Calculated properties

| Crystal | Space group | System | Method | Remark | Result |
|---|---|---|---|---|---|
| monoclinic Ag1 Al1 Cd1 Te3 | No. 8 | - | r2SCAN meta-GGA | - | electronic permittivity by r2SCAN 7.70 |
| orthorhombic Si1 Te1 | No. 36 | - | HSE06 hybrid DFT | - | complexity factor of the electrons in HSE06 3.3; electron mass in HSE06, in the lightest direction 0.16 mₑ; electron mass in HSE06, in the heaviest direction 0.39 mₑ; least vertical distance from the electrons' band to the next, near its edge, in HSE06 0.63 eV; assured complexity factor of the electrons in HSE06 3.3; assured density-of-states mass of the electrons in HSE06 0.56 mₑ |
| W/Ge(111) metal-semiconductor junction | - | - | r2SCAN meta-GGA | - | interface energy 1.73 J/m² |
| PtO2/Sb2Te3 heterobilayer | - | - | HSE06 with r2SCAN's spin-orbit shift | - | computed lower sheet's gap 0.718 eV; computed upper sheet's gap 3.43 eV |
| Pt(110)/rhombohedral CuAlO2(01-12) interface | - | - | r2SCAN+rVV10 with HSE06 band edges | this method failed a lab check: a barrier's change between two metals on one substrate | electron barrier 1.91 eV; hole barrier 1.59 eV |
| GaAs0.6875P0.1875Sb0.125/SiGe (Ge fraction 0.875) interface, coherently strained to (110)-oriented Ge | - | - | HSE06 + SOC | - | hole barrier from the first layer into the second -0.378 eV; computed first layer's gap 1.25 eV; computed second layer's gap 0.767 eV |
| MoPt2-type VNi2 (015) | - | NM calculation | r2SCAN meta-GGA | - | surface energy 3.0 J/m2 |
| PbSe(100)/LaCuOS(001) interface | - | - | r2SCAN+rVV10 | - | work of separation 0.926 J/m²; shortest distance across 2.41 Å; interface dipole -0.294 eV |
| GaSb/In0.3125Ga0.6875Sb on In0.3125Ga0.6875Sb(001) | - | - | HSE06 + SOC | - | electron barrier from the first layer into the second -0.0829 eV; hole barrier from the first layer into the second 0.0687 eV; computed first layer's gap 0.296 eV; computed second layer's gap 0.282 eV |
| Zr(10-11)/CuSe2(010) interface | - | - | r2SCAN+rVV10 | - | work of separation 4.22 J/m²; shortest distance across 2.60 Å; contact potential -1.18 eV |
| SrZn2As2(10-11) deposited on orthorhombic BaTiO3(100) | - | - | r2SCAN+rVV10 with HSE06 band edges | - | valence offset (film less substrate) 3.44 eV; conduction offset (film less substrate) 1.01 eV |
| P-3m1 CaMg2As2(0001) on Fm-3m ZrO2(111) | - | - | r2SCAN+rVV10 with HSE06 band edges | - | valence offset (film less substrate) 4.59 eV; conduction offset (film less substrate) 1.44 eV |